At the PET-OMAD-S (machine-learned potential) level, RbLiZnTe2 (I-4m2) (remark: without LO-TO splitting) shows a highest zone-center phonon of 337 cm⁻¹.
At the MACE-MPA-0 (machine-learned potential) level, La2Ni4RhB4 (Fmmm) (remark: doubtful: it relaxed to a cell whose proportions differ from the given one's by over 8%; without LO-TO splitting) shows a highest zone-center phonon of 573 cm⁻¹.
At the PBEsol level, Ti5Ni6Cu (Immm) (remark: without LO-TO splitting) shows a highest zone-center phonon of 299 cm⁻¹.
At the MACE-MPA-0 (machine-learned potential) level, MgPb4Zn2Te7 (Imm2) (remark: without LO-TO splitting) shows a highest zone-center phonon of 232 cm⁻¹.
According to SevenNet-l3i5 (machine-learned potential), Pb3Mg3S2Se4 (P-3m1) (remark: without LO-TO splitting) has a highest zone-center phonon of 258 cm⁻¹.
At the PBEsol level, Zr2GeC MAX phase (P63/mmc) (remark: without LO-TO splitting) shows a highest zone-center phonon of 571 cm⁻¹.
According to PET-OMat-S (machine-learned potential), VNb7 (P4/mmm) (remark: without LO-TO splitting) has a highest zone-center phonon of 221 cm⁻¹.
According to PET-OMat-S (machine-learned potential), Zr4RhMn (I422) (remark: without LO-TO splitting) has a highest zone-center phonon of 216 cm⁻¹.
At the SevenNet-0 (machine-learned potential) level, ordered Nb3Al0.5Ga0.5 (P-4m2) (remark: without LO-TO splitting) shows a highest zone-center phonon of 254 cm⁻¹.
According to SevenNet-l3i5 (machine-learned potential), Ru2Te (P63/mmc) (remark: without LO-TO splitting) has a highest zone-center phonon of 195 cm⁻¹.
At the PBEsol level, LaCoPtSi2 (P4/nmm) (remark: without LO-TO splitting) shows a highest zone-center phonon of 341 cm⁻¹.
According to Stillinger-Weber (force field), ordered Cd0.2Zn0.8Se0.3S0.1Te0.6 (Pm) (remark: without LO-TO splitting) has a highest zone-center phonon of 395 cm⁻¹.